crystal, theory, remark, log10 of the forward rate constant in s⁻¹ (200 °C), log10 of the forward rate constant in s⁻¹ (300 °C), log10 of the forward rate constant in s⁻¹ (400 °C), "log10 of the backward rate constant in s⁻¹ (300 °C, per site at unit coverages)"
dissociation of adsorbed CH2CH2OH into adsorbed CH2CHOH and H on Ni(111), harmonic transition-state theory on optB88-vdW//rev-vdW-DF2, the same calculation in rev-vdW-DF2 missed its lab check on barriers, 8.4, 9.2, 9.8, 6.1